formula, space group, theory, net magnetization [μ_B/atom]
Li6PbSi, P3m1, DFT-PBEsol, 0.00
hafnon (hafnium silicate), -, DFT (r2SCAN), 0.00
CoCuH6K2, Fm-3m, DFT (r2SCAN), 0.00
NbCrGe, P-62m, DFT-PBE, 0.00
CuOTl, P21/m, hybrid DFT (HSE06), 0.00
Ba3SnS4, R3m, DFT (r2SCAN), 0.00
NSnSr3, Pm-3m, DFT (r2SCAN), 0.07
BiIO6Zr, P21/c, r²SCAN+rVV10, 0.00
As2Li2Th, P-3m1, hybrid DFT (HSE06), 0.00
lithium peroxide (Li2O2), P-62m, DFT (r2SCAN), 0.00
Al2Au2La, I4/mmm, DFT-PBEsol, 0.00
C15 Al2Ca, Fd-3m, DFT (r2SCAN), 0.00